Computed values

KO$_4$PaRb$_2$ (P2/m, #10) by r2SCAN => computed electronic band gap 3.35 eV
BaGe$_2$Te$_4$ (I4/m, #87) by HSE06 => computed electronic band gap 0.00 eV
Pd$_3$Se$_4$Sr (Pm$\bar{3}$n, #223) by HSE06 => computed electronic band gap 0.00 eV
Se$_4$SiSr$_2$ (Pnma, #62) by HSE06 => computed electronic band gap 3.44 eV
CuF$_6$K$_2$Pd (I4/mmm, #139) by r2SCAN => computed electronic band gap 0.91 eV
AcBiCa$_2$O$_6$ (R3, #146) by HSE06 => computed electronic band gap 3.30 eV
Ag$_4$F$_{12}$Sr (Im$\bar{3}$m, #229) by HSE06 => computed electronic band gap 0.00 eV
Cl$_6$CsTlZn$_2$ (C2/c, #15) by r²SCAN+rVV10 => computed electronic band gap 4.43 eV
Ac$_2$GaO$_6$Sc (Fm$\bar{3}$m, #225) by HSE06 => computed electronic band gap 5.18 eV
AgBi$_5$Se$_8$ (F$\bar{4}$3m, #216) by HSE06 => computed electronic band gap 1.61 eV
Cl$_4$VZn (P2/m, #10) by r²SCAN+U+rVV10 => computed electronic band gap 3.03 eV
Bi$_2$CeLi$_3$Se$_6$ (C2/m, #12) by HSE06 => computed electronic band gap 2.39 eV
Ba2IClF2 (P4mm) by HSE06 => computed electronic band gap 5.61 eV
C$_{24}$H$_{32}$CuN$_8$O$_4$S$_2$ (P$\bar{1}$, #2) by HSE06 => computed electronic band gap 3.70 eV
ordered Mg$_{0.75}$Hg$_{0.25}$Cl$_2$ (R$\bar{3}$m, #166) by HSE06 => computed electronic band gap 3.78 eV
Ag$_5$BS$_4$ (Pmmn, #59) by HSE06 => computed electronic band gap 0.43 eV
La2Se3 (Pnma) by r²SCAN+rVV10 => computed electronic band gap 0.84 eV [measured: La2Se3 (I-43d): band gap = 2.3 eV]
Sr3CuSb2O9 (C2/m) by r2SCAN => computed electronic band gap 0.53 eV
Ba$_2$NiO$_{12}$Te$_3$ (R$\bar{3}$m, #166) by HSE06 => computed electronic band gap 2.85 eV
Al$_4$Ca$_5$ (C2/m, #12) by r2SCAN => computed electronic band gap 0.00 eV
PPd$_5$Tl (P4/mmm, #123) by HSE06 => computed electronic band gap 0.00 eV
wurtzite-stannite Cu$_2$GeHgS$_4$ by HSE06 => computed electronic band gap 1.19 eV [measured: band gap = 1.6 eV (high-temperature orthorhombic)]
ErS$_8$Tb$_3$Tl$_4$ (R$\bar{3}$m, #166) by HSE06 (remark: 4f levels left out) => computed electronic band gap 2.04 eV
K4CrPu3S8 (R-3m) by r²SCAN+rVV10 => computed electronic band gap 0.37 eV